Relaxed structures from a DFT study of the reaction O-ZnEt* + H2O → O-Zn(OH)* + C2H6 (co-reactant's ligand exchange; following O-H* + ZnEt2 → O-ZnEt* + C2H6; the grafted Zn is bonded to one O and one OH of the surface) on hydroxylated monoclinic HfO2(-111), with 2.3 terminal OH and 2.3 bridging OH per nm²

They can include metastable forms and reference structures, such as a clean host or a free molecule. Learned potentials proposed many of the starting structures, and made any amorphous part.

A slab (C2H18Hf36O79Zn), relaxed in r2SCAN+rVV10 with the first 45 atoms held:
136
Lattice="11.8704 0 0 -4.9449 11.0328 0 0 0 27.5" pbc="T T F"
H 5.751 0.775 6.004
H 0.148 4.439 6
H 6.411 8.122 6.001
O 6.536 0.742 6.556
O 0.933 4.409 6.553
O 7.196 8.091 6.554
H 7.313 2.317 6.789
H 1.708 5.995 6.787
H -3.897 9.674 6.787
O 7.827 3.063 7.194
O 2.221 6.74 7.193
O -3.384 10.418 7.194
O 10.59 0.437 7.717
O 4.985 4.115 7.717
O -0.62 7.793 7.717
O 4.18 0.523 7.891
O -1.425 4.201 7.891
O 4.84 7.878 7.891
O 1.743 1.992 8.309
Hf 9.5 2.307 8.263
O 8.008 5.67 8.308
Hf 3.895 5.984 8.263
O 2.403 9.348 8.307
Hf -1.71 9.662 8.263
Hf 6.26 0.164 8.485
O 8.253 0.694 8.528
Hf 3.756 2.563 8.468
Hf 0.655 3.841 8.484
O 2.648 4.372 8.528
Hf -1.849 6.241 8.467
Hf 6.92 7.519 8.484
O -2.957 8.05 8.527
Hf 4.416 9.918 8.467
Hf 0.508 0.409 8.787
Hf 6.774 4.087 8.787
Hf 1.168 7.764 8.787
O 5.817 2.116 9.188
O 0.213 5.793 9.187
O 6.478 9.47 9.187
O -0.556 2.245 9.378
O 5.71 5.923 9.378
O 0.104 9.6 9.378
O 8.502 3.201 9.728
O 2.897 6.879 9.728
O -2.708 10.556 9.728
O 3.693 2.768 10.433
O -1.897 6.452 10.437
O 4.362 10.124 10.431
O 6.613 0.147 10.781
O 1.012 3.834 10.792
O 7.277 7.508 10.794
O 0.204 0.298 10.936
O 6.465 3.979 10.942
O 0.866 7.651 10.943
Hf 5.491 1.977 11.29
Hf -0.11 5.657 11.295
Hf 6.152 9.331 11.293
Hf -0.27 2.28 11.544
Hf 0.394 9.63 11.545
O 4.222 0.407 11.605
O -1.38 4.091 11.599
Hf 5.993 5.961 11.574
O 4.882 7.768 11.596
O 9.632 1.684 11.684
O 4.014 5.357 11.691
O -1.583 9.026 11.692
Hf -2.696 10.844 11.745
Hf 8.508 3.503 11.752
Hf 2.917 7.177 11.759
Hf 8.363 0.124 11.973
Hf 2.753 3.793 11.991
Hf -2.852 7.462 11.993
O 1.764 1.785 12.348
O 8.036 5.479 12.342
O 2.436 9.152 12.347
O 7.235 1.957 12.49
O 1.631 5.639 12.531
O -3.979 9.308 12.516
O 4.527 2.981 12.838
O 5.211 10.348 12.843
O -1.058 6.637 12.868
O -0.267 2.58 13.58
O 5.982 6.235 13.594
O 0.39 9.899 13.57
O 8.817 3.52 13.911
O -2.401 10.875 13.911
O 3.237 7.239 13.962
O 8.038 0.004 14.058
O 2.381 3.639 14.091
O -3.17 7.355 14.09
Hf 1.485 1.677 14.491
Hf 7.687 5.363 14.504
Hf 2.151 9.054 14.499
O 5.607 1.364 14.738
Hf 7.593 1.926 14.796
Hf 4.492 3.187 14.798
Hf 2.039 5.631 14.775
Hf -1.099 6.895 14.824
O 6.26 8.764 14.82
Hf -3.622 9.294 14.777
Hf 5.157 10.591 14.803
O 0.03 5.084 14.922
O 0.903 7.475 14.946
O 0.246 0.109 14.967
Hf -1.27 3.476 15.035
O 6.506 3.735 14.972
Hf -0.589 10.815 15.033
Hf 5.041 7.143 15.194
O 4.065 5.157 15.268
O 9.674 1.588 15.422
O -1.552 8.928 15.412
O 3.258 1.641 15.576
O -2.363 5.345 15.565
O 3.914 9.123 15.593
O 0.412 2.66 16.127
O 6.739 6.331 16.063
O 1.078 10.056 16.111
H 1.595 10.813 16.497
H 0.952 3.303 16.606
O 7.314 1.323 16.725
O 2.021 5.549 16.846
O -3.834 8.888 16.82
H 3.316 6.371 17.232
O 4.1 7.025 17.231
H 8.112 1.284 17.258
H 1.227 5.853 17.296
H -3.042 9.144 17.306
Zn 7.949 6.879 17.379
H 3.726 7.9 17.403
H -0.945 5.952 17.534
H -0.988 7.715 17.741
C -1.162 6.757 18.248
C -2.597 6.622 18.78
H -0.411 6.687 19.043
H 9.152 5.649 19.262
H -2.769 7.371 19.559

A slab (C2H18Hf36O79Zn), relaxed in r2SCAN+rVV10 with the first 45 atoms held:
136
Lattice="11.8704 0 0 -4.9449 11.0328 0 0 0 27.5" pbc="T T F"
H 5.751 0.775 6.004
H 0.148 4.439 6
H 6.411 8.122 6.001
O 6.536 0.742 6.556
O 0.933 4.409 6.553
O 7.196 8.091 6.554
H 7.313 2.317 6.789
H 1.708 5.995 6.787
H -3.897 9.674 6.787
O 7.827 3.063 7.194
O 2.221 6.74 7.193
O -3.384 10.418 7.194
O 10.59 0.437 7.717
O 4.985 4.115 7.717
O -0.62 7.793 7.717
O 4.18 0.523 7.891
O -1.425 4.201 7.891
O 4.84 7.878 7.891
O 1.743 1.992 8.309
Hf 9.5 2.307 8.263
O 8.008 5.67 8.308
Hf 3.895 5.984 8.263
O 2.403 9.348 8.307
Hf -1.71 9.662 8.263
Hf 6.26 0.164 8.485
O 8.253 0.694 8.528
Hf 3.756 2.563 8.468
Hf 0.655 3.841 8.484
O 2.648 4.372 8.528
Hf -1.849 6.241 8.467
Hf 6.92 7.519 8.484
O -2.957 8.05 8.527
Hf 4.416 9.918 8.467
Hf 0.508 0.409 8.787
Hf 6.774 4.087 8.787
Hf 1.168 7.764 8.787
O 5.817 2.116 9.188
O 0.213 5.793 9.187
O 6.478 9.47 9.187
O -0.556 2.245 9.378
O 5.71 5.923 9.378
O 0.104 9.6 9.378
O 8.502 3.201 9.728
O 2.897 6.879 9.728
O -2.708 10.556 9.728
O 3.694 2.773 10.433
O -1.895 6.456 10.435
O 4.364 10.129 10.431
O 6.615 0.149 10.781
O 1.013 3.834 10.791
O 7.277 7.509 10.796
O 0.204 0.299 10.937
O 6.464 3.98 10.943
O 0.866 7.651 10.945
Hf 5.492 1.978 11.288
Hf -0.109 5.655 11.293
Hf 6.152 9.332 11.293
Hf -0.271 2.282 11.544
Hf 0.395 9.632 11.543
O 4.22 0.409 11.587
O -1.382 4.09 11.585
Hf 5.992 5.963 11.579
O 4.882 7.769 11.592
O 9.634 1.684 11.691
O 4.014 5.357 11.693
O -1.579 9.024 11.701
Hf -2.694 10.847 11.743
Hf 8.508 3.503 11.752
Hf 2.917 7.177 11.759
Hf 8.363 0.125 11.976
Hf 2.752 3.795 11.993
Hf -2.851 7.459 11.992
O 1.762 1.787 12.347
O 8.034 5.479 12.342
O 2.44 9.153 12.345
O 7.234 1.957 12.493
O 1.629 5.638 12.533
O -3.976 9.31 12.515
O 4.525 2.977 12.836
O 5.211 10.344 12.845
O -1.07 6.607 12.87
O -0.258 2.61 13.58
O 5.986 6.246 13.602
O 0.403 9.936 13.56
O 8.82 3.522 13.913
O -2.391 10.885 13.907
O 3.247 7.23 13.952
O 8.044 0.007 14.064
O 2.383 3.645 14.098
O -3.168 7.359 14.092
Hf 1.489 1.683 14.488
Hf 7.687 5.366 14.505
Hf 2.156 9.057 14.493
O 5.612 1.372 14.751
Hf 7.599 1.93 14.802
Hf 4.493 3.188 14.794
Hf 2.051 5.651 14.778
Hf -1.098 6.897 14.821
O 6.28 8.77 14.827
Hf -3.609 9.304 14.766
Hf 5.159 10.586 14.806
O 0.248 0.114 14.944
O 0.885 7.493 14.862
Hf -1.267 3.481 15.043
O 6.508 3.74 14.976
O 0.052 5.093 14.995
Hf -0.58 10.822 15.031
Hf 5.042 7.177 15.196
O 4.064 5.149 15.279
O 9.681 1.592 15.419
O -1.543 8.931 15.401
O 3.257 1.646 15.581
O -2.362 5.343 15.563
O 3.925 9.089 15.558
O 0.4 2.63 16.134
O 6.757 6.334 16.075
O 1.081 10.049 16.105
H 1.601 10.795 16.505
O 7.325 1.329 16.731
H 0.922 3.239 16.669
O 2.116 5.924 16.833
O -3.814 8.923 16.817
H 1.361 6.364 17.237
H 8.124 1.276 17.262
H 3.439 6.536 17.26
O 4.396 6.921 17.322
Zn 8.011 6.916 17.343
H -3.025 9.188 17.301
H -0.856 6.016 17.483
H 4.937 6.178 17.617
H -0.936 7.777 17.726
C -1.096 6.804 18.209
C -2.529 6.632 18.734
H -0.347 6.727 19.007
H 9.234 5.638 19.177
H -2.71 7.348 19.542

A slab (C2H18Hf36O79Zn), relaxed in r2SCAN+rVV10 with the first 45 atoms held:
136
Lattice="11.8704 0 0 -4.9449 11.0328 0 0 0 27.5" pbc="T T F"
H 5.751 0.775 6.004
H 0.148 4.439 6
H 6.411 8.122 6.001
O 6.536 0.742 6.556
O 0.933 4.409 6.553
O 7.196 8.091 6.554
H 7.313 2.317 6.789
H 1.708 5.995 6.787
H -3.897 9.674 6.787
O 7.827 3.063 7.194
O 2.221 6.74 7.193
O -3.384 10.418 7.194
O 10.59 0.437 7.717
O 4.985 4.115 7.717
O -0.62 7.793 7.717
O 4.18 0.523 7.891
O -1.425 4.201 7.891
O 4.84 7.878 7.891
O 1.743 1.992 8.309
Hf 9.5 2.307 8.263
O 8.008 5.67 8.308
Hf 3.895 5.984 8.263
O 2.403 9.348 8.307
Hf -1.71 9.662 8.263
Hf 6.26 0.164 8.485
O 8.253 0.694 8.528
Hf 3.756 2.563 8.468
Hf 0.655 3.841 8.484
O 2.648 4.372 8.528
Hf -1.849 6.241 8.467
Hf 6.92 7.519 8.484
O -2.957 8.05 8.527
Hf 4.416 9.918 8.467
Hf 0.508 0.409 8.787
Hf 6.774 4.087 8.787
Hf 1.168 7.764 8.787
O 5.817 2.116 9.188
O 0.213 5.793 9.187
O 6.478 9.47 9.187
O -0.556 2.245 9.378
O 5.71 5.923 9.378
O 0.104 9.6 9.378
O 8.502 3.201 9.728
O 2.897 6.879 9.728
O -2.708 10.556 9.728
O 3.694 2.757 10.433
O -1.906 6.448 10.434
O 4.364 10.126 10.434
O 6.613 0.146 10.791
O 1.004 3.827 10.784
O 7.279 7.512 10.79
O 0.205 0.299 10.937
O 6.467 3.972 10.938
O 0.864 7.656 10.943
Hf 5.492 1.974 11.295
Hf -0.114 5.657 11.295
Hf 6.152 9.334 11.294
Hf -0.273 2.277 11.543
Hf 5.998 5.956 11.538
O 4.227 0.41 11.623
O -1.385 4.09 11.612
O 4.888 7.768 11.602
Hf 0.394 9.63 11.573
O 9.623 1.678 11.682
O 4.022 5.356 11.671
O -1.586 9.038 11.691
Hf -2.691 10.858 11.748
Hf 8.508 3.493 11.755
Hf 2.91 7.172 11.755
Hf 8.359 0.112 11.987
Hf 2.753 3.8 11.975
Hf -2.847 7.468 11.99
O 8.026 5.47 12.346
O 2.445 9.147 12.349
O 1.762 1.795 12.353
O 7.23 1.945 12.514
O 1.628 5.633 12.501
O -3.967 9.321 12.514
O 4.544 2.999 12.84
O -1.061 6.671 12.85
O 5.211 10.35 12.849
O -0.289 2.545 13.576
O 5.976 6.221 13.567
O 0.398 9.876 13.602
O 8.796 3.517 13.922
O 3.216 7.192 13.927
O -2.388 10.91 13.944
O 2.414 3.674 14.06
O -3.197 7.333 14.082
O 3.092 11.008 14.087
Hf 1.461 1.704 14.505
Hf 7.7 5.359 14.509
Hf 2.148 9.016 14.506
O 5.575 1.38 14.78
Hf 7.581 1.915 14.8
Hf 4.485 3.227 14.798
O -0.018 5.061 14.763
Hf 1.987 5.607 14.803
Hf -1.111 6.881 14.815
O 6.285 8.757 14.768
Hf -3.604 9.301 14.757
Hf 5.16 10.561 14.812
O 0.243 0.11 14.973
Hf -1.275 3.465 15.037
O 6.498 3.747 14.986
O 0.907 7.437 15.003
Hf 5.054 7.132 15.074
Hf -0.604 10.818 15.098
O -1.55 8.887 15.336
O 9.652 1.565 15.42
O 4.049 5.233 15.417
O 3.231 1.742 15.595
O -2.376 5.343 15.583
O 3.949 9.009 15.58
O 0.404 2.713 16.107
O 6.687 6.351 16.068
O 1.156 10.028 16.1
H 0.921 3.47 16.494
H 1.672 10.794 16.467
O 7.3 1.333 16.749
O 1.703 5.001 16.733
O -3.819 8.919 16.799
H 8.117 1.293 17.254
H 2.51 4.953 17.253
H -3.035 9.203 17.285
O -1.099 10.943 17.346
Zn 7.945 6.915 17.351
H 3.629 0.85 17.456
H -0.871 6.108 17.538
H -1.067 7.858 17.738
H -0.314 10.728 17.866
C -1.181 6.89 18.241
C -2.608 6.653 18.756
H -0.434 6.866 19.042
H 9.187 5.654 19.192
H -2.829 7.357 19.565

A slab (C2H18Hf36O79Zn), relaxed in r2SCAN+rVV10 with the first 45 atoms held:
136
Lattice="11.8704 0 0 -4.9449 11.0328 0 0 0 27.5" pbc="T T F"
H 5.751 0.775 6.004
H 0.148 4.439 6
H 6.411 8.122 6.001
O 6.536 0.742 6.556
O 0.933 4.409 6.553
O 7.196 8.091 6.554
H 7.313 2.317 6.789
H 1.708 5.995 6.787
H -3.897 9.674 6.787
O 7.827 3.063 7.194
O 2.221 6.74 7.193
O -3.384 10.418 7.194
O 10.59 0.437 7.717
O 4.985 4.115 7.717
O -0.62 7.793 7.717
O 4.18 0.523 7.891
O -1.425 4.201 7.891
O 4.84 7.878 7.891
O 1.743 1.992 8.309
Hf 9.5 2.307 8.263
O 8.008 5.67 8.308
Hf 3.895 5.984 8.263
O 2.403 9.348 8.307
Hf -1.71 9.662 8.263
Hf 6.26 0.164 8.485
O 8.253 0.694 8.528
Hf 3.756 2.563 8.468
Hf 0.655 3.841 8.484
O 2.648 4.372 8.528
Hf -1.849 6.241 8.467
Hf 6.92 7.519 8.484
O -2.957 8.05 8.527
Hf 4.416 9.918 8.467
Hf 0.508 0.409 8.787
Hf 6.774 4.087 8.787
Hf 1.168 7.764 8.787
O 5.817 2.116 9.188
O 0.213 5.793 9.187
O 6.478 9.47 9.187
O -0.556 2.245 9.378
O 5.71 5.923 9.378
O 0.104 9.6 9.378
O 8.502 3.201 9.728
O 2.897 6.879 9.728
O -2.708 10.556 9.728
O 3.702 2.767 10.434
O -1.902 6.453 10.435
O 4.36 10.132 10.437
O 6.622 0.145 10.796
O 1.007 3.831 10.781
O 7.275 7.513 10.793
O 0.205 0.301 10.94
O 6.47 3.973 10.941
O 0.866 7.654 10.942
Hf 5.499 1.974 11.298
Hf -0.114 5.656 11.297
Hf 6.134 9.344 11.313
Hf -0.27 2.281 11.541
Hf 5.998 5.961 11.537
Hf 0.398 9.632 11.547
O 4.228 0.413 11.605
O -1.389 4.095 11.598
O 4.879 7.765 11.597
O 9.63 1.681 11.697
O 4.021 5.357 11.677
O -1.585 9.037 11.68
Hf -2.693 10.858 11.739
Hf 8.509 3.495 11.754
Hf 2.907 7.17 11.76
Hf 8.38 0.104 12.015
Hf 2.756 3.801 11.978
Hf -2.846 7.469 11.984
O 1.77 1.803 12.339
O 8.027 5.477 12.346
O 2.432 9.145 12.367
O 7.24 1.943 12.518
O 1.623 5.624 12.51
O -3.969 9.313 12.513
O 4.544 2.998 12.848
O -1.06 6.672 12.863
O 5.196 10.322 12.877
O -0.263 2.601 13.563
O 5.982 6.243 13.567
O 0.378 9.883 13.579
O 8.799 3.54 13.917
O 3.2 7.181 13.923
O -2.375 10.898 13.891
O 2.425 3.668 14.079
O -3.184 7.354 14.09
O 3.09 11.005 14.125
Hf 1.478 1.702 14.479
Hf 7.698 5.369 14.505
Hf 2.138 9.017 14.517
O 5.592 1.39 14.749
Hf -3.616 9.325 14.718
O 0.251 0.129 14.841
Hf 7.589 1.931 14.805
Hf 4.488 3.21 14.811
O -0.021 5.084 14.794
Hf 1.988 5.604 14.815
Hf -1.114 6.897 14.831
O 6.279 8.765 14.817
Hf 5.13 10.562 14.913
Hf -1.274 3.48 15.021
O 6.498 3.758 14.985
O 0.896 7.452 15.015
Hf -0.59 10.827 15.033
Hf 5.039 7.132 15.075
O 9.661 1.607 15.407
O 4.055 5.233 15.419
O -1.594 8.943 15.411
O 3.253 1.662 15.577
O -2.382 5.363 15.586
O 3.906 8.96 15.58
O 0.391 2.675 16.112
O 6.69 6.36 16.074
O 1.068 10.057 16.106
H 0.912 3.421 16.511
H 1.586 10.806 16.504
O 7.306 1.33 16.733
O 1.71 4.98 16.737
O -3.91 9.068 16.826
O 5.792 10.631 17.113
H 11.089 0.497 17.185
H 6.592 10.037 17.167
H 8.095 1.257 17.277
H 2.509 4.932 17.268
Zn 7.938 6.923 17.335
H -3.11 9.269 17.326
H -0.877 6.117 17.54
H -1.001 7.886 17.655
C -1.156 6.948 18.199
C -2.59 6.797 18.727
H -0.415 6.936 19.004
H 9.179 5.844 19.252
H -2.794 7.574 19.47

A slab (H12Hf36O79Zn), relaxed in r2SCAN+rVV10 with the first 45 atoms held:
128
Lattice="11.8704 0 0 -4.9449 11.0328 0 0 0 27.5" pbc="T T F"
H 5.751 0.775 6.004
H 0.148 4.439 6
H 6.411 8.122 6.001
O 6.536 0.742 6.556
O 0.933 4.409 6.553
O 7.196 8.091 6.554
H 7.313 2.317 6.789
H 1.708 5.995 6.787
H -3.897 9.674 6.787
O 7.827 3.063 7.194
O 2.221 6.74 7.193
O -3.384 10.418 7.194
O 10.59 0.437 7.717
O 4.985 4.115 7.717
O -0.62 7.793 7.717
O 4.18 0.523 7.891
O -1.425 4.201 7.891
O 4.84 7.878 7.891
O 1.743 1.992 8.309
Hf 9.5 2.307 8.263
O 8.008 5.67 8.308
Hf 3.895 5.984 8.263
O 2.403 9.348 8.307
Hf -1.71 9.662 8.263
Hf 6.26 0.164 8.485
O 8.253 0.694 8.528
Hf 3.756 2.563 8.468
Hf 0.655 3.841 8.484
O 2.648 4.372 8.528
Hf -1.849 6.241 8.467
Hf 6.92 7.519 8.484
O -2.957 8.05 8.527
Hf 4.416 9.918 8.467
Hf 0.508 0.409 8.787
Hf 6.774 4.087 8.787
Hf 1.168 7.764 8.787
O 5.817 2.116 9.188
O 0.213 5.793 9.187
O 6.478 9.47 9.187
O -0.556 2.245 9.378
O 5.71 5.923 9.378
O 0.104 9.6 9.378
O 8.502 3.201 9.728
O 2.897 6.879 9.728
O -2.708 10.556 9.728
O 3.698 2.778 10.431
O -1.903 6.471 10.446
O 4.368 10.12 10.434
O 6.617 0.136 10.778
O 1.002 3.845 10.787
O 7.29 7.514 10.808
O 0.208 0.294 10.944
O 6.47 3.979 10.941
O 0.864 7.654 10.946
Hf 5.489 1.978 11.292
Hf -0.132 5.672 11.327
Hf 6.158 9.327 11.295
Hf -0.268 2.286 11.532
Hf 6.002 5.966 11.539
Hf 0.397 9.628 11.547
O 4.224 0.414 11.593
O -1.393 4.09 11.593
O 4.885 7.769 11.597
O 9.631 1.667 11.677
Hf 8.51 3.482 11.747
O 4.024 5.364 11.682
O -1.585 9.041 11.706
Hf -2.691 10.867 11.737
Hf 2.909 7.17 11.763
Hf 8.362 0.105 11.982
Hf 2.749 3.809 11.979
Hf -2.816 7.453 12.041
O 1.769 1.82 12.327
O 8.031 5.471 12.358
O 2.443 9.142 12.358
O 7.228 1.927 12.486
O 1.624 5.637 12.525
O -3.963 9.307 12.542
O 4.536 3.002 12.842
O -1.084 6.644 12.913
O 5.212 10.325 12.859
O -0.261 2.589 13.554
O 5.983 6.251 13.574
O 0.415 9.92 13.564
O 8.792 3.458 13.874
O 3.218 7.203 13.947
O -2.398 10.957 13.879
O 2.423 3.683 14.085
O 3.099 11.007 14.087
O -3.183 7.338 14.194
Hf 1.481 1.729 14.489
Hf 7.702 5.308 14.481
Hf 2.148 9.032 14.519
O 5.602 1.408 14.726
Hf -3.595 9.378 14.714
Hf 7.592 1.911 14.79
Hf 4.488 3.219 14.806
Hf 1.982 5.623 14.828
Hf 5.159 10.563 14.82
O 0.242 0.143 14.931
O -0.022 5.095 14.859
O 6.305 8.772 14.852
Hf -1.275 3.445 15.03
O 6.497 3.748 14.975
Hf -1.123 6.897 14.982
O 0.897 7.472 15.017
Hf -0.582 10.85 15.01
Hf 5.065 7.126 15.094
O -1.568 9.023 15.313
O 9.674 1.556 15.418
O 4.07 5.244 15.427
O 9.454 5.178 15.541
O 3.267 1.682 15.575
O 3.939 9.014 15.589
O 0.42 2.71 16.098
O 6.735 6.326 16.099
O 1.077 10.085 16.093
H 0.93 3.46 16.5
H 1.59 10.829 16.503
O 7.309 1.36 16.731
O 1.735 5.021 16.761
O -3.785 9.098 16.845
Zn 8.209 7.151 16.881
O -1.76 7.071 17.155
H 8.107 1.309 17.264
H 2.548 4.96 17.269
H -2.953 9.339 17.271
H -1.534 6.236 17.581

A slab (H12Hf36O79Zn), relaxed in r2SCAN+rVV10 with the first 45 atoms held:
128
Lattice="11.8704 0 0 -4.9449 11.0328 0 0 0 27.5" pbc="T T F"
H 5.751 0.775 6.004
H 0.148 4.439 6
H 6.411 8.122 6.001
O 6.536 0.742 6.556
O 0.933 4.409 6.553
O 7.196 8.091 6.554
H 7.313 2.317 6.789
H 1.708 5.995 6.787
H -3.897 9.674 6.787
O 7.827 3.063 7.194
O 2.221 6.74 7.193
O -3.384 10.418 7.194
O 10.59 0.437 7.717
O 4.985 4.115 7.717
O -0.62 7.793 7.717
O 4.18 0.523 7.891
O -1.425 4.201 7.891
O 4.84 7.878 7.891
O 1.743 1.992 8.309
Hf 9.5 2.307 8.263
O 8.008 5.67 8.308
Hf 3.895 5.984 8.263
O 2.403 9.348 8.307
Hf -1.71 9.662 8.263
Hf 6.26 0.164 8.485
O 8.253 0.694 8.528
Hf 3.756 2.563 8.468
Hf 0.655 3.841 8.484
O 2.648 4.372 8.528
Hf -1.849 6.241 8.467
Hf 6.92 7.519 8.484
O -2.957 8.05 8.527
Hf 4.416 9.918 8.467
Hf 0.508 0.409 8.787
Hf 6.774 4.087 8.787
Hf 1.168 7.764 8.787
O 5.817 2.116 9.188
O 0.213 5.793 9.187
O 6.478 9.47 9.187
O -0.556 2.245 9.378
O 5.71 5.923 9.378
O 0.104 9.6 9.378
O 8.502 3.201 9.728
O 2.897 6.879 9.728
O -2.708 10.556 9.728
O 3.698 2.788 10.432
O -1.9 6.474 10.445
O 4.371 10.126 10.433
O 6.618 0.139 10.776
O 1.006 3.844 10.788
O 7.292 7.514 10.807
O 0.21 0.296 10.944
O 6.468 3.98 10.942
O 0.863 7.655 10.948
Hf 5.487 1.981 11.292
Hf -0.127 5.669 11.324
Hf 6.158 9.327 11.294
Hf -0.266 2.288 11.532
Hf 6.001 5.968 11.54
Hf 0.399 9.631 11.546
O 4.222 0.414 11.578
O -1.392 4.088 11.581
O 4.882 7.77 11.584
O 9.635 1.667 11.682
Hf 8.51 3.482 11.747
O 4.025 5.366 11.694
O -1.581 9.035 11.716
Hf -2.688 10.865 11.735
Hf 2.907 7.172 11.763
Hf 8.363 0.108 11.98
Hf 2.747 3.814 11.992
Hf -2.817 7.449 12.039
O 1.773 1.818 12.328
O 8.033 5.469 12.356
O 2.444 9.147 12.353
O 7.227 1.929 12.485
O 1.623 5.639 12.524
O -3.962 9.307 12.54
O 4.525 2.992 12.847
O -1.092 6.612 12.918
O 5.212 10.321 12.858
O -0.245 2.615 13.556
O 6.003 6.287 13.568
O 0.422 9.945 13.559
O 8.806 3.457 13.869
O 3.224 7.221 13.948
O -2.386 10.955 13.874
O 2.407 3.684 14.112
O 3.108 11.015 14.086
O -3.177 7.345 14.193
Hf 1.498 1.724 14.477
Hf 7.703 5.312 14.479
Hf 2.154 9.044 14.513
O 5.613 1.407 14.743
Hf -3.59 9.382 14.709
Hf 7.599 1.915 14.793
Hf 4.492 3.219 14.811
Hf 5.165 10.565 14.819
O 0.247 0.149 14.913
Hf 2.016 5.652 14.851
O 6.314 8.778 14.864
Hf -1.273 3.45 15.028
O 6.507 3.748 14.961
O 0 5.101 14.962
Hf -1.12 6.904 14.972
O 0.881 7.495 14.954
Hf -0.574 10.853 15.017
Hf 5.068 7.128 15.1
O 4.108 5.223 15.34
O -1.564 9.023 15.325
O 9.689 1.564 15.422
O 9.453 5.174 15.533
O 3.267 1.672 15.577
O 3.946 9.023 15.586
O 0.423 2.675 16.12
O 6.74 6.328 16.098
O 1.083 10.081 16.098
H 1.598 10.822 16.508
H 0.951 3.353 16.572
O 7.327 1.358 16.733
O 1.962 5.498 16.845
O -3.78 9.124 16.848
Zn 8.196 7.185 16.874
O -1.769 7.034 17.157
H 8.126 1.306 17.263
H 1.2 5.827 17.328
H -2.949 9.369 17.274
H -1.645 6.144 17.506

A slab (H12Hf36O79Zn), relaxed in r2SCAN+rVV10 with the first 45 atoms held:
128
Lattice="11.8704 0 0 -4.9449 11.0328 0 0 0 27.5" pbc="T T F"
H 5.751 0.775 6.004
H 0.148 4.439 6
H 6.411 8.122 6.001
O 6.536 0.742 6.556
O 0.933 4.409 6.553
O 7.196 8.091 6.554
H 7.313 2.317 6.789
H 1.708 5.995 6.787
H -3.897 9.674 6.787
O 7.827 3.063 7.194
O 2.221 6.74 7.193
O -3.384 10.418 7.194
O 10.59 0.437 7.717
O 4.985 4.115 7.717
O -0.62 7.793 7.717
O 4.18 0.523 7.891
O -1.425 4.201 7.891
O 4.84 7.878 7.891
O 1.743 1.992 8.309
Hf 9.5 2.307 8.263
O 8.008 5.67 8.308
Hf 3.895 5.984 8.263
O 2.403 9.348 8.307
Hf -1.71 9.662 8.263
Hf 6.26 0.164 8.485
O 8.253 0.694 8.528
Hf 3.756 2.563 8.468
Hf 0.655 3.841 8.484
O 2.648 4.372 8.528
Hf -1.849 6.241 8.467
Hf 6.92 7.519 8.484
O -2.957 8.05 8.527
Hf 4.416 9.918 8.467
Hf 0.508 0.409 8.787
Hf 6.774 4.087 8.787
Hf 1.168 7.764 8.787
O 5.817 2.116 9.188
O 0.213 5.793 9.187
O 6.478 9.47 9.187
O -0.556 2.245 9.378
O 5.71 5.923 9.378
O 0.104 9.6 9.378
O 8.502 3.201 9.728
O 2.897 6.879 9.728
O -2.708 10.556 9.728
O 3.697 2.773 10.431
O -1.904 6.468 10.445
O 4.366 10.118 10.435
O 6.615 0.135 10.779
O 1.002 3.843 10.787
O 7.289 7.515 10.807
O 0.208 0.294 10.943
O 6.47 3.978 10.941
O 0.865 7.654 10.945
Hf 5.49 1.977 11.293
Hf -0.131 5.671 11.326
Hf 6.157 9.328 11.296
Hf -0.269 2.286 11.535
Hf 6.002 5.965 11.537
Hf 0.396 9.626 11.548
O 4.226 0.414 11.602
O -1.392 4.089 11.598
O 4.886 7.769 11.601
O 9.628 1.667 11.672
Hf 8.511 3.481 11.748
O 4.024 5.363 11.678
O -1.586 9.041 11.699
Hf -2.692 10.867 11.737
Hf 2.91 7.17 11.762
Hf 8.361 0.105 11.983
Hf 2.75 3.808 11.978
Hf -2.815 7.455 12.038
O 1.765 1.818 12.329
O 8.032 5.471 12.356
O 2.44 9.141 12.362
O 7.228 1.926 12.488
O 1.627 5.637 12.523
O -3.963 9.31 12.541
O 4.538 3.004 12.841
O -1.08 6.649 12.904
O 5.212 10.338 12.855
O -0.273 2.573 13.562
O 5.979 6.239 13.572
O 0.404 9.897 13.57
O 8.792 3.459 13.879
O -2.405 10.95 13.879
O 3.215 7.202 13.95
O 2.422 3.677 14.081
O 3.093 11.001 14.089
O -3.171 7.346 14.187
Hf 1.474 1.726 14.491
Hf 7.697 5.306 14.475
Hf 2.144 9.026 14.524
O 5.6 1.404 14.724
Hf -3.602 9.371 14.719
Hf 7.59 1.908 14.791
Hf 4.487 3.216 14.805
O -0.021 5.08 14.83
Hf 1.985 5.617 14.826
O 6.294 8.763 14.804
Hf 5.156 10.558 14.819
O 0.242 0.135 14.953
Hf -1.277 3.443 15.041
O 6.497 3.744 14.977
Hf -1.12 6.863 14.977
O 0.896 7.462 15.041
Hf -0.592 10.849 15.006
Hf 5.068 7.124 15.093
O 9.669 1.552 15.421
O 4.074 5.24 15.42
O -1.583 9.047 15.368
O 9.452 5.2 15.531
O 3.263 1.679 15.574
O 3.939 9.012 15.594
O 0.419 2.708 16.098
O 6.746 6.331 16.09
O 1.068 10.081 16.101
H 0.928 3.46 16.502
H 1.583 10.828 16.503
O 7.301 1.354 16.732
O 1.744 4.994 16.747
O -3.896 9.052 16.846
Zn 8.251 7.1 16.882
O -1.723 7.01 17.122
H 8.097 1.308 17.268
H 2.554 4.932 17.26
H -3.189 9.459 17.357
H -1.383 7.847 17.46
